DFT results

According to r²SCAN molecular dynamics, one impact of a neutral 25 eV Cl atom on adsorbate-free W(110) (normal incidence, aimed 0.1 Å from the topmost W atom, impact parameters 0.10 Å to top-layer W and 1.48 Å to W lying 2.1 Å below the top, slab temperature 0 K, depth measured from the topmost host atom (negative above it)) (remark: one trajectory, not a mean) has a slab kinetic energy at 34.3 fs of 11.06 eV, a slab kinetic energy at 41.3 fs of 8.69 eV, a slab kinetic energy at 83.8 fs of 4.86 eV and a slab kinetic energy at 293.8 fs of 4.55 eV.
At the r²SCAN molecular dynamics level, one impact of a neutral 6.8 eV Xe atom on bare Pt(111) (incident at 30° from the normal, on a line that passes 1.38 Å from Pt at the top and 1.12 Å from Pt at the top, slab at 0 K, depths below the host's highest atom, negative above it) (remark: one trajectory, not a mean) shows a slab kinetic energy at 1.3 fs of 0.00 eV, a slab kinetic energy at 24 fs of 0.00 eV, a slab kinetic energy at 44.4 fs of 0.00 eV, a slab kinetic energy at 65 fs of 0.01 eV, a slab kinetic energy at 87.8 fs of 0.34 eV and a slab kinetic energy at 93.5 fs of 0.72 eV.
According to r²SCAN molecular dynamics, one impact of a neutral 35 eV Ar atom on Si(100)-(2×1) with F-saturated dimers (1 F on each dimer Si) (incident along the normal, on a line that passes 1.31 Å from Si 2.5 Å below the top and 0.63 Å from Si 3.9 Å below the top, slab at 0 K, depths below the host's highest atom, negative above it) (remark: one trajectory, not a mean) has a slab kinetic energy at 31.4 fs of 0.74 eV, a slab kinetic energy at 36.7 fs of 0.77 eV, a slab kinetic energy at 59.6 fs of 9.96 eV, a slab kinetic energy at 69.5 fs of 18.40 eV, a slab kinetic energy at 237.8 fs of 6.93 eV and a slab kinetic energy at 360.8 fs of 8.07 eV.